[LAK on r²SCAN geometries] CdTe (F-43m) with I replacing 1.56% of the Te atoms (2.3×10²⁰ cm⁻³), periodic array of neutral dopants, at the undoped r2SCAN+rVV10 lattice, no spin-orbit coupling (remark: not checked against measurements): Fermi level above the conduction band edge = 0.737 eV
[TASK on r²SCAN geometries] BAs (F-43m) with Se replacing 1.56% of the As atoms (5.7×10²⁰ cm⁻³), periodic array of neutral dopants, at the undoped r2SCAN lattice, no spin-orbit coupling (remark: not checked against measurements): Fermi level above the conduction band edge (undoped host with as many electrons in jellium) = 0.205 eV
[HSE06 on r²SCAN geometries] wurtzite CdSe (P63mc) with Ga on 2.78% of the Cd sites (4.9×10²⁰ cm⁻³), periodic array of neutral dopants, at the undoped r2SCAN+rVV10 lattice, no spin-orbit coupling (remark: not checked against measurements): Fermi level above the conduction band edge = 1.085 eV
[TASK on r²SCAN geometries] anatase TiO2 (I41/amd) with F on 3.12% of the O sites (1.8×10²¹ cm⁻³), periodic array of neutral dopants, at the undoped r2SCAN lattice, no spin-orbit coupling (remark: not checked against measurements): Fermi level above the conduction band edge (undoped host with as many electrons in jellium) = 0.435 eV
[HSE06 on r²SCAN geometries] InGaZnO4:Ce (R3m, 11.1% substitution on the Zn site, [Ce] = 1.4×10²¹ cm⁻³), crystal with Ga and Zn in separate layers, periodic array of neutral dopants, at the undoped r2SCAN lattice, no spin-orbit coupling (remark: not checked against measurements): Fermi level above the conduction band edge (undoped host with as many electrons in jellium) = 1.374 eV
[HSE06 on r²SCAN+rVV10 geometries] 2H-WS2 (P63/mmc) doped on the S site to Cl/(Cl + S) = 6.25% (2.3×10²¹ cm⁻³), bulk layered crystal, periodic array of neutral dopants, at the undoped r2SCAN+rVV10 lattice, site symmetry 3m, no spin-orbit coupling (remark: not checked against measurements; another form is close in energy, and other methods may prefer it; the sampled k-points may miss some valleys): Fermi level above the conduction band edge (undoped host with as many electrons in jellium) = 0.277 eV
[TASK on r²SCAN geometries] Zn2SnO4 (P4122):Ta_Sn 25%, 3.1×10²¹ cm⁻³, periodic array of neutral dopants, at the undoped r2SCAN lattice, no spin-orbit coupling (remark: not checked against measurements; dopant states pin the Fermi level, so the carrier count is an estimate): Fermi level above the conduction band edge (undoped host with as many electrons in rigid bands) = 1.490 eV, density of states at the Fermi level (undoped host with as many electrons in rigid bands) = 2.9e+21 per eV per cm³
[TASK on r²SCAN geometries] Hf-substituted ZnO (P63mc, Zn-site dopant fraction 6.25%, dopant concentration 2.6×10²¹ cm⁻³), periodic array of neutral dopants, at the undoped r2SCAN lattice, site symmetry 3m, no spin-orbit coupling (remark: not checked against measurements; another form is close in energy, and other methods may prefer it; the Fermi level is uncertain): Fermi level above the conduction band edge = 2.206 eV
[TASK on r²SCAN geometries] niobium-doped P6₃mc ZnO with 1.39% substitution on the zinc sublattice (5.9×10²⁰ dopant atoms/cm³), periodic array of neutral dopants, at the undoped r2SCAN lattice, site symmetry m, no spin-orbit coupling (remark: not checked against measurements; another form is close in energy, and other methods may prefer it): Fermi level above the conduction band edge (undoped host with as many electrons in rigid bands) = 1.139 eV, density of states at the Fermi level (undoped host with as many electrons in rigid bands) = 2e+21 per eV per cm³
[HSE06 on r²SCAN geometries] CdS:Cl (wurtzite, P6₃mc) with Cl replacing 2.78% of the S atoms (5.5×10²⁰ cm⁻³), periodic array of neutral dopants, at the undoped r2SCAN+rVV10 lattice, no spin-orbit coupling (remark: not checked against measurements): Fermi level above the conduction band edge (undoped host with as many electrons in jellium) = 0.972 eV
[HSE06 on r²SCAN geometries] 2H-CdS (P6₃mc) doped with Br at 6.25% of the S sites (1.2×10²¹ Br per cm³), periodic array of neutral dopants, at the undoped r2SCAN+rVV10 lattice, no spin-orbit coupling (remark: not checked against measurements): Fermi level above the conduction band edge (undoped host with as many electrons in rigid bands) = 1.377 eV, density of states at the Fermi level (undoped host with as many electrons in rigid bands) = 2.2e+21 per eV per cm³
[TASK on r²SCAN geometries] Nb-doped MgZnO2 (Pmc2₁), 6.25% Nb_Mg, 1.3×10²¹ cm⁻³, ordered alloy, periodic array of neutral dopants, at the undoped r2SCAN lattice, no spin-orbit coupling (remark: not checked against measurements): Fermi level above the conduction band edge (undoped host with as many electrons in rigid bands) = 1.021 eV, density of states at the Fermi level (undoped host with as many electrons in rigid bands) = 2.3e+21 per eV per cm³